{"compound": "C6H4Se4", "space_group": "P21/c", "system": "with the lattice vectors of C6H4S4", "method": "r²SCAN+D3(BJ)", "calculated band gap Eg [eV]": 0.89}
{"compound": "WCuPb2O6", "space_group": "C2/m", "method": "OFR2", "calculated band gap Eg [eV]": 0.23}
{"compound": "Mg2MnN3", "space_group": "P-1", "system": "-3% uniaxial strain along [001]", "method": "r2SCAN meta-GGA", "calculated band gap Eg [eV]": 0.76}
{"compound": "ordered TiTaS0.5Se3.5", "space_group": "P3m1", "system": "with the lattice vectors of Hf2Ta2SSe7", "method": "OFR2", "calculated band gap Eg [eV]": 0.00}
{"compound": "magnesium hexafluorotitanate (MgTiF6)", "space_group": "P-31c", "method": "HSE06 hybrid DFT", "calculated band gap Eg [eV]": 6.97}
{"compound": "Ni2PtFe2Mn", "space_group": "P4mm", "method": "r2SCAN meta-GGA", "remark": "doubtful", "calculated band gap Eg [eV]": 0.00}
{"compound": "PtCo", "space_group": "R-3m", "system": "on the lattice of PtRu", "experiment": "unstrained PtCo (P4/mmm): band gap 0 eV (metallic, no gap)", "method": "WC", "calculated band gap Eg [eV]": 0.00}
{"compound": "Sc4SiSe3", "space_group": "Cmmm", "method": "DFT-LDA", "calculated band gap Eg [eV]": 0.00}
{"compound": "barium hafnium sulfide (BaHfS3)", "space_group": "R-3", "method": "r2SCAN meta-GGA", "calculated band gap Eg [eV]": 2.92}
{"compound": "Sn3Ga2Cd2", "space_group": "P1", "method": "HSE06 hybrid DFT", "calculated band gap Eg [eV]": 0.00}
{"compound": "PbZn2Au", "space_group": "P4/mmm", "system": "with the lattice vectors of AuZn2Ga", "method": "GGA-PBEsol", "calculated band gap Eg [eV]": 0.00}
{"compound": "Sn3PdPt2LaCa2", "space_group": "Amm2", "method": "DFT-LDA", "calculated band gap Eg [eV]": 0.00}
{"compound": "Fr3Cs2AgSbP", "space_group": "R3m", "method": "HSE06 hybrid DFT", "calculated band gap Eg [eV]": 1.07}
{"compound": "ordered In0.375Al0.625As0.375Sb0.625", "space_group": "R3m", "method": "HSE06 hybrid DFT", "calculated band gap Eg [eV]": 0.36}
{"compound": "Ti4O5", "space_group": "I4/m", "system": "+3% [001] uniaxial strain", "method": "HSE06 hybrid DFT", "calculated band gap Eg [eV]": 0.00}
{"compound": "AlYSc2N4", "space_group": "P4mm", "method": "HSE06 hybrid DFT", "calculated band gap Eg [eV]": 1.04}
{"compound": "Ti3Sb", "space_group": "Cmcm", "experiment": "Ti3Sb (A15, Pm-3n): band gap 0 eV (a metal, no gap)", "method": "HSE06 hybrid DFT", "calculated band gap Eg [eV]": 0.00}
{"compound": "strontium zirconium selenide (SrZrSe3)", "space_group": "Pnma", "system": "-1% [001] uniaxial strain", "method": "HSE12s", "calculated band gap Eg [eV]": 0.89}
{"compound": "Bi12HfO20", "space_group": "I23", "system": "+3.6% biaxial strain in the (001) plane", "method": "TPSS", "calculated band gap Eg [eV]": 2.44}
{"compound": "SnIrTiLi", "space_group": "F-43m", "method": "GGA-PBEsol", "calculated band gap Eg [eV]": 0.97}
{"compound": "RhIr3La2Ge4", "space_group": "P-4m2", "system": "under 20 GPa pressure", "method": "r2SCAN meta-GGA", "calculated band gap Eg [eV]": 0.00}
{"compound": "CsCaBiBr6", "space_group": "P-31c", "method": "r²SCAN0", "calculated band gap Eg [eV]": 5.56}
{"compound": "CrW2Se4Te2", "space_group": "P3m1", "system": "-0.75% (0001) biaxial strain", "method": "mTASK", "calculated band gap Eg [eV]": 0.80}
{"compound": "GeSi13", "space_group": "Cm", "system": "+0.8% [010] uniaxial strain", "method": "GFN1-xTB (tight binding)", "calculated band gap Eg [eV]": 0.34}
{"compound": "K2ZnCl4", "space_group": "C2/m", "method": "DD-RSH-CAM", "calculated band gap Eg [eV]": 7.44}
{"compound": "TiCo4Al5", "space_group": "P4/mmm", "method": "OFR2", "calculated band gap Eg [eV]": 0.00}
{"compound": "Zn4Cd2S5Se", "space_group": "P3m1", "method": "HSE06 hybrid DFT", "calculated band gap Eg [eV]": 1.65}
{"compound": "LiPdPt2Sc4", "space_group": "R-3m", "system": "with the lattice vectors of Sc4Pt2PdCu", "method": "r2SCAN meta-GGA", "calculated band gap Eg [eV]": 0.00}
{"compound": "Ru4WTi5", "space_group": "P4/mmm", "method": "r²SCAN+rVV10", "calculated band gap Eg [eV]": 0.00}
{"compound": "ordered GaSe0.5S0.5", "space_group": "P2/m", "system": "+1% [010] uniaxial strain", "method": "HSE06 hybrid DFT", "calculated band gap Eg [eV]": 2.12}
{"compound": "Bi3La6PS2", "space_group": "C2/m", "method": "HSE12", "calculated band gap Eg [eV]": 0.00}
{"compound": "PdPt4MgSb", "space_group": "P4/mmm", "method": "HSEsol", "calculated band gap Eg [eV]": 0.00}